First-principles data

Q: What does HSE06 give for a Si dangling bond (backed by three O) with As in place of the Si near the interface of SiO2 on Si(110) (4.3 Å into the amorphous SiO2 from interface 2) (remark: one site in one model; not checked against measurements)?
A: The passivation reaction energy (negative if exothermic) exchanging atoms with grey As and Si (Fermi level at mid-gap of Si) is 1.99 eV.